Computed values

[DFT-PBE] tetragonal BaIr₂Ga₂ (I4/mmm): average volume per atom = 20.9 Å^3/atom
[DFT (r2SCAN)] hexagonal BaPdAg (P6₃/mmc): average volume per atom = 27.8 Å^3/atom
[DFT (r2SCAN)] cubic K₂LiYH₆ (Fm3̄m): average volume per atom = 15.6 Å^3/atom
[DFT (r2SCAN)] orthorhombic TlBi₂CuS₄ (Cmc2₁): average volume per atom = 25.1 Å^3/atom
[DFT-PBE] cubic YRe₂ (Fd3̄m): average volume per atom = 18.8 Å^3/atom
[DFT (r2SCAN)] RaRh (P63/mmc): average volume per atom = 32.1 Å^3/atom
[DFT (r2SCAN)] orthorhombic Mg₂NH (Pmmn): average volume per atom = 11.1 Å^3/atom
[DFT (r2SCAN)] Zn3AsI3 (Amm2): average volume per atom = 31.0 Å^3/atom
[DFT (r2SCAN)] TcAlGe (C2/c): average volume per atom = 14.2 Å^3/atom
[r2SCAN+rVV10] tetragonal CuBeBr₃ (P4₂/mnm): average volume per atom = 24.1 Å^3/atom
[DFT (r2SCAN)] malanite (CuPt₂S₄): average volume per atom = 17.7 Å^3/atom
[DFT-PBE] trigonal Ca₃Ni₅In (P3̄m1): average volume per atom = 17.3 Å^3/atom
[DFT (r2SCAN)] tetragonal Tl₂MgCl₄ (I4/mmm): average volume per atom = 27.9 Å^3/atom
[DFT (r2SCAN)] SrLa3Ga4Al2 (Amm2): average volume per atom = 26.6 Å^3/atom
[r2SCAN+rVV10] tetragonal PdThTe (P4/nmm): average volume per atom = 26.0 Å^3/atom
[vdW-DF-cx] trigonal NaGe₂AsCl₁₄ (P3̄1c): average volume per atom = 31.4 Å^3/atom
[r2SCAN+rVV10] trigonal Rb₂BaO₂ (P3̄m1): average volume per atom = 24.2 Å^3/atom
[DFT (r2SCAN)] SmRu2CP (Cmcm): average volume per atom = 14.9 Å^3/atom
[r2SCAN+rVV10] orthorhombic ZrRhZn (Cmcm): average volume per atom = 16.6 Å^3/atom
[DFT (r2SCAN)] Rh2InSn2 (P-3m1): average volume per atom = 19.4 Å^3/atom
[r2SCAN+rVV10] rhombohedral LuBiCl₆ (R3̄): average volume per atom = 27.1 Å^3/atom
[r2SCAN+rVV10] tetragonal Ca₃Sn₄Se₇ (I4/mmm): average volume per atom = 26.6 Å^3/atom
[DFT (r2SCAN)] rhombohedral Li₄Ca₃O₅ (R3̄m): average volume per atom = 11.0 Å^3/atom
[DFT (r2SCAN)] ScZrP2 (R-3m): average volume per atom = 18.6 Å^3/atom